* Cu2NI (space group I-4m2), (100) surface, film thickness 5.3 Å: LDA average nearest-neighbor distance ⟨d_NN⟩ 1.963 Å, extent of the slab's atomic coordinates along the surface normal 5.648 Å, smallest interatomic separation 1.775 Å
* thortveitite (Sc2Si2O7) (space group C2/m), (110) surface, 5.1 Å film: PBEsol average nearest-neighbor distance ⟨d_NN⟩ 1.706 Å, extent of the slab's atomic coordinates along the surface normal 4.029 Å, smallest interatomic separation 1.628 Å
* LaTiAl4 (space group P6/mmm): r2SCAN mean atomic volume 20.1 Å³ per atom
* BaYCu2O5 (space group P4/mmm), Li-on-Cu substitution, 1 of 8 replaced: PBE substitution energy -1.69 eV
* Li6MgCl8 (space group I4/mmm), Na-on-Li substitution, 1 of 12 replaced: PBEsol length of lattice vector a 7.255 Å, c 10.26 Å, average distance from the dopant site to its 6 nearest neighbors 2.668 Å, volumetric strain based on volume per atom 2.715 %
* H2FeO2 (space group P-3m1), ultrathin sheet, 3-layer: HSE06 largest single-site spin moment (m_max) 3.507 Bohr magnetons
* IrNiGaBi (space group Pmn21), (100) surface, 5.9 Å film: r2SCAN electron work function 4.55 eV
* CaZnCu4 (space group P-6m2): MACE-MPA-0 (machine-learned potential) Hill shear modulus 35.60 GPa, Young's modulus (Voigt–Reuss–Hill average) 92.69 GPa, Γ-point frequency of the computational cell's topmost phonon branch 229.7 cm⁻¹, excess enthalpy over a mechanical mixture of P6/mmm CaCu5 and P6/mmm CaZn5 -5.363 meV per atom, isotropic Poisson ratio (VRH) 0.302, longitudinal wave velocity of the polycrystalline aggregate 4.458 km/s
* dhcp Al, (0001) surface, film thickness 4.7 Å: LDA (remark: doubtful) density of states within about 0.2 eV of the Fermi energy 0.457 states/eV per atom
* VSn2S2Se4 (space group C2/m): PBEsol net spin moment 0.12 Bohr magnetons per atom
* Sc2AlN3 (space group I4/mmm), (001) surface, film thickness 6.5 Å: LDA (remark: doubtful: it includes the strain energy of another functional's geometry) surface energy per unit area 1.26 J m⁻²
* TiPt3, thin (111)-oriented layer, thickness ~9 Å, Ir replacing the outermost Pt atoms: rVV10 density of states within about 0.2 eV of the Fermi energy 0.825 states/eV per atom
* Ba2SrSi6 (space group C2/m): MACE-MPA-0 (machine-learned potential) Hill shear modulus 30.24 GPa, Young's modulus (Voigt–Reuss–Hill average) 76.67 GPa, isotropic Poisson ratio (VRH) 0.268, longitudinal wave velocity of the polycrystalline aggregate 4.918 km/s, polycrystalline shear wave velocity 2.770 km/s, Debye temperature from elastic constants 314.4 K
* CaCd2As2 (space group P-3m1), (11-20) surface, film thickness 8.9 Å: PBE calculated band gap 0.39 eV
* Hf4CN3 (space group I4/mmm), B-on-N substitution (site 2 of 2), doped with 16.7% boron: WC density of states within about 0.4 eV of the Fermi energy 0.228 states/eV per atom
* HfTi3Si4 (space group Pm), Ta-on-Hf substitution, 1 of 4 replaced: PBEsol substitution energy 0.57 eV
* GaAlAsSb (space group P3m1), (11-20) surface, 8.4 Å film: PBEsol calculated minimum direct band gap 1.202 eV
* B20 AuBe, (001) surface, film thickness 4.7 Å: PBE (remark: doubtful: it includes the strain energy of another functional's geometry) surface energy per unit area 1.33 J m⁻²
* TiMoN2 (space group P-6m2), Sn-on-Mo substitution, doped with 25% tin: r2SCAN length of lattice vector a 3.658 Å, c 4.286 Å, average distance from the dopant site to its 5 nearest neighbors 2.080 Å, volumetric strain based on volume per atom 3.603 %
* Si3C (space group R3m), As-on-Si substitution (next to 3 C), 1 of 21 replaced: rev-vdW-DF2 density of states within about 0.4 eV of the Fermi energy 0.149 states/eV per atom
* KBr (space group R-3m), S-on-Br substitution, -2.4% (111) epitaxial strain, dopant fraction 1/16: PBE substitution energy 3.13 eV
* PtPdSi (space group I-4m2), neutral Si vacancy, 24-atom cell, chemical potentials of the pure elements: r2SCAN E_f 1.99 eV
* Cs3Bi2Br9 (space group P-3m1): PBE ΔH_f -1.37 eV per atom
* TaNbCN (space group R3m), (11-20) surface, film thickness 4.7 Å: PBEsol density of states within about 0.2 eV of the Fermi energy 0.609 states/eV per atom
* MnSnSbAsO8 (space group Cm): r2SCAN net spin moment 0.42 Bohr magnetons per atom
* Al2TeSe (space group R3m), ultrathin sheet, 4-layer: PBE+D3(BJ) average nearest-neighbor distance ⟨d_NN⟩ 2.549 Å, z_max − z_min of the atomic positions 29.97 Å, mean interlayer distance 8.318 Å
* In2GaAlN4 (space group P3m1), (11-20) surface, film thickness 5.1 Å: PBE surface energy per unit area 1.38 J m⁻²
* Cd2Zn2SeTe3 (space group R3m): Stillinger-Weber (force field) mean atomic volume 29.5 Å³ per atom
* Nb6CdIn (space group Pm-3): LDA mean atomic volume 17.5 Å³ per atom
* In2TeS (space group Pmn21), (110) surface, 7.8 Å film: PBEsol average nearest-neighbor distance ⟨d_NN⟩ 2.702 Å, extent of the slab's atomic coordinates along the surface normal 7.555 Å, smallest interatomic separation 2.502 Å
* InGaAsSb (space group R3m), (11-20) surface, film thickness 8.8 Å: HSEsol ionization energy 5.17 eV
* MgZn4S3O2 (space group Imm2): LDA (remark: doubtful: it includes the strain energy of another functional's geometry) ΔH_f -1.30 eV per atom